First-principles data

r2SCAN with semicore states gives a Ga atom (bonded to 5 O at 1.89 to 1.97 Å) in amorphous gallium-zinc oxide (5:1 Ga:Zn) (quenched, defect-free, sample ID 3) (remark: such values missed their lab check; a learned potential made the glass) a quadrupole coupling C_Q of ⁷¹Ga of 19.0 MHz.
LAK on r2SCAN geometries predicts that a Ga atom (bonded to 4 O; 3.94 Å from the defect) at interstitial H (charge +1; as a hydroxyl; nearest metals Ga at 2.5 Å, Ga at 2.6 Å, In at 2.8 Å, Ga at 2.8 Å and Ga at 2.8 Å) in amorphous indium-gallium oxide (1:5 In:Ga) (remark: such values missed their lab check; a learned potential made the glass; includes a lasting rearrangement of the glass) has a quadrupole coupling C_Q of ⁷¹Ga of -19.3 MHz.
r2SCAN with semicore states predicts that a Ga atom (bonded to 5 O at 1.86 to 2.10 Å) in amorphous-phase Ga$_{2}$O$_{3}$ (quenched, defect-free, sample ID 6) (remark: such values missed their lab check; a learned potential made the glass) has a quadrupole coupling C_Q of ⁷¹Ga of -19.4 MHz.
LAK on r2SCAN geometries gives a Ga atom (bonded to 4 O at 1.78 to 1.90 Å) (the lower in coupling of 2 such) in amorphous gallium-zinc oxide (2:1 Ga:Zn) (quenched, defect-free, sample ID 7) (remark: such values missed their lab check; a learned potential made the glass) a quadrupole coupling C_Q of ⁷¹Ga of -18.6 MHz.
HSE06 on r2SCAN geometries gives a Ga atom (bonded to 4 O; 3.05 Å from the defect) at an O vacancy (charge +2; the missing O was bonded to 1 In and 2 Ga; nearest metals Ga at 2.0 Å, In at 2.4 Å, Ga at 3.0 Å, Ga at 3.1 Å and Ga at 3.2 Å) in amorphous InGaZnO_x (In/Ga/Zn molar ratio 1/2/1) (remark: such values missed their lab check; a learned potential made the glass) a quadrupole coupling C_Q of ⁷¹Ga of 21.2 MHz.
LAK on r2SCAN geometries predicts that a Ga atom (with a share of the trapped electrons; neighbours O at 1.88, 1.88 and 1.90 Å; nearest metal Zn at 2.49 Å; 1.61 Å from the defect) at an O vacancy with one H 3.6 Å away (charge -1; as H on metal; the missing O was bonded to 1 Ga and 3 Zn; the metals nearest to the vacant site are Zn at 1.2 Å, Ga at 1.6 Å, Zn at 2.4 Å, Ga at 3.0 Å and Ga at 3.5 Å) in amorphous In-Ga-Zn oxide (In:Ga:Zn = 1:3:2) (remark: such values missed their lab check; a learned potential made the glass; metals trap two of the electrons, and in HSE06 such forms are almost never as stable as charge +1; the sign means little, as η is near 1) has a quadrupole coupling C_Q of ⁷¹Ga of 17.7 MHz and a field-gradient asymmetry η of 0.92.
r2SCAN with semicore states gives a Ga atom (bonded to 5 O at 1.92 to 1.95 Å) in amorphous InGaZnO_x (In/Ga/Zn molar ratio 3/2/1) (quenched, defect-free, sample ID 3) (remark: such values missed their lab check; a learned potential made the glass) a quadrupole coupling C_Q of ⁷¹Ga of 14.2 MHz.
r2SCAN with semicore states predicts that a Ga atom (bonded to 4 O at 1.84 to 1.92 Å) (the higher in coupling of 2 such) in amorphous InGaZnO_x (In/Ga/Zn molar ratio 2/3/1) (quenched, defect-free, sample ID 6) (remark: such values missed their lab check; a learned potential made the glass) has a quadrupole coupling C_Q of ⁷¹Ga of 24.1 MHz.
r2SCAN with semicore states predicts that a Ga atom (bonded to 4 O at 1.77 to 1.93 Å) in amorphous indium-gallium oxide (1:2 In:Ga) (quenched, defect-free, sample ID 7) (remark: such values missed their lab check; a learned potential made the glass) has a quadrupole coupling C_Q of ⁷¹Ga of -24.1 MHz.
r2SCAN meta-GGA gives a Ga atom (bonded to 4 O; to 6 O without the defect; 2.98 Å from the defect) at interstitial H (charge -1; as H on metal; nearest metals In at 1.7 Å, In at 2.1 Å, In at 2.9 Å, Ga at 3.0 Å and In at 3.6 Å) in amorphous indium-gallium oxide (3:1 In:Ga) (remark: such values missed their lab check; a learned potential made the glass; usually not the lowest form at this charge; includes a lasting rearrangement of the glass) a quadrupole coupling C_Q of ⁷¹Ga of -25.0 MHz and a field-gradient asymmetry η of 0.21.
r2SCAN meta-GGA predicts that a Ga atom (bonded to 4 O; 3.24 Å from the defect) at interstitial H (charge -1; as H on metal; nearest metals Ga at 1.6 Å, Zn at 2.9 Å, Zn at 3.1 Å, Ga at 3.2 Å and Zn at 3.4 Å) in amorphous gallium-zinc oxide (1:2 Ga:Zn) (remark: such values missed their lab check; a learned potential made the glass; usually not the lowest form at this charge) has a quadrupole coupling C_Q of ⁷¹Ga of -17.8 MHz and a field-gradient asymmetry η of 0.88.
HSE06 on r2SCAN geometries predicts that a Ga atom (bonded to 4 O; 3.03 Å from the defect) at interstitial H (charge -1; as a hydroxyl; nearest metals Zn at 2.2 Å, Ga at 2.5 Å, Zn at 2.5 Å, Zn at 2.7 Å and Ga at 3.0 Å) in amorphous gallium-zinc oxide (1:1 Ga:Zn) (remark: such values missed their lab check; a learned potential made the glass; metals trap two of the electrons; the sign means little, as η is near 1) has a quadrupole coupling C_Q of ⁷¹Ga of 15.2 MHz.
HSE06 on r2SCAN geometries predicts that a Ga atom (bonded to 4 O; 3.57 Å from the defect) at an O vacancy (charge 0; the missing O was bonded to 4 Zn; nearest metals Zn at 1.5 Å, Zn at 1.7 Å, Zn at 2.4 Å, Zn at 2.9 Å and Zn at 3.0 Å) in amorphous gallium-zinc oxide (1:5 Ga:Zn) (remark: such values missed their lab check; a learned potential made the glass; includes a lasting rearrangement of the glass; the sign means little, as η is near 1) has a quadrupole coupling C_Q of ⁷¹Ga of 15.5 MHz.
r2SCAN meta-GGA predicts that a Ga atom (bonded to 4 O; 3.45 Å from the defect) at an O vacancy holding one H (charge -1; as H on metal; the missing O was bonded to 1 In, 1 Ga and 2 Zn; nearest metals Zn at 1.9 Å, Zn at 2.0 Å, Ga at 2.2 Å, In at 2.2 Å and Ga at 3.4 Å) in amorphous InGaZnO_x (In/Ga/Zn molar ratio 1/4/1) (remark: such values missed their lab check; a learned potential made the glass; metals trap two of the electrons, and in HSE06 such forms are almost never as stable as charge +1; includes a lasting rearrangement of the glass) has a quadrupole coupling C_Q of ⁷¹Ga of 16.4 MHz and a field-gradient asymmetry η of 0.71.
HSE06 on r2SCAN geometries gives a Ga atom (bonded to 4 O; 3.03 Å from the defect) at an O vacancy (charge +2; the missing O was bonded to 1 In and 3 Ga; nearest metals Ga at 2.2 Å, Ga at 2.3 Å, Ga at 2.3 Å, In at 2.7 Å and Ga at 3.0 Å) in amorphous In-Ga oxide (In:Ga = 1:1) (remark: such values missed their lab check; a learned potential made the glass) a quadrupole coupling C_Q of ⁷¹Ga of -13.6 MHz.
r2SCAN meta-GGA predicts that a Ga atom (neighbours O at 1.80, 1.83, 1.84 and 1.96 Å; nearest metal In at 3.06 Å; 2.61 Å from the defect) at an O vacancy (charge +2; the missing O was bonded to 2 In and 1 Ga; nearest metals In at 2.5 Å, Ga at 2.6 Å, In at 2.6 Å, In at 3.2 Å and In at 3.5 Å) in amorphous InGaZnO_x (In/Ga/Zn molar ratio 4/1/1) (remark: such values missed their lab check; a learned potential made the glass) has a quadrupole coupling C_Q of ⁷¹Ga of 24.0 MHz and a field-gradient asymmetry η of 0.55.
LAK on r2SCAN geometries gives a Ga atom (bonded to 4 O at 1.82 to 1.87 Å) in amorphous InGaZnO_x (In/Ga/Zn molar ratio 2/1/3) (quenched, defect-free, sample ID 5) (remark: such values missed their lab check; a learned potential made the glass) a quadrupole coupling C_Q of ⁷¹Ga of -16.7 MHz.
HSE06 on r2SCAN geometries gives a Ga atom (bonded to 4 O; 3.76 Å from the defect) at two interstitial H from a split H2 (charge 0; as one H on metal and a hydroxyl; the metals nearest to either H are Zn at 1.9 Å, In at 1.9 Å, Ga at 2.4 Å, In at 2.5 Å and Zn at 3.2 Å) in amorphous InGaZnO4 of low density (4.75 g/cm³) (remark: such values missed their lab check; a learned potential made the glass; the sign means little, as η is near 1) a quadrupole coupling C_Q of ⁷¹Ga of -16.1 MHz.
HSE06 on r2SCAN geometries predicts that a Ga atom (bonded to 4 O; 3.46 Å from the defect) at an O vacancy holding one H (charge -1; as H on metal; the missing O was bonded to 2 Ga and 1 Zn; nearest metals Ga at 1.5 Å, Ga at 1.7 Å, Zn at 2.1 Å, Zn at 3.2 Å and Zn at 3.4 Å) in amorphous InGaZnO_x (In/Ga/Zn molar ratio 1/1/2) (remark: such values missed their lab check; a learned potential made the glass; metals trap two of the electrons, and in HSE06 such forms are almost never as stable as charge +1) has a quadrupole coupling C_Q of ⁷¹Ga of 11.6 MHz.
r2SCAN meta-GGA gives a Ga atom (neighbours O at 1.83, 1.83, 1.90 and 1.92 Å; nearest metal In at 3.22 Å; 2.23 Å from the defect) at interstitial H (charge +1; as a hydroxyl; nearest metals Ga at 2.2 Å, Ga at 2.5 Å, In at 2.7 Å, In at 2.8 Å and Ga at 2.8 Å) in amorphous In-Ga oxide (In:Ga = 2:1) (remark: such values missed their lab check; a learned potential made the glass) a quadrupole coupling C_Q of ⁷¹Ga of -16.2 MHz and a field-gradient asymmetry η of 0.76.
r2SCAN meta-GGA gives a Ga atom (bonded to 4 O; 3.51 Å from the defect) at an O vacancy (charge +2; the missing O was bonded to 1 Ga and 3 Zn; nearest metals Zn at 2.0 Å, Zn at 2.5 Å, Zn at 2.8 Å, Zn at 2.8 Å and Ga at 3.0 Å) in amorphous InGaZnO_x (In/Ga/Zn molar ratio 1/3/6) (remark: such values missed their lab check; a learned potential made the glass; includes a lasting rearrangement of the glass; the sign means little, as η is near 1) a quadrupole coupling C_Q of ⁷¹Ga of -17.8 MHz and a field-gradient asymmetry η of 0.99.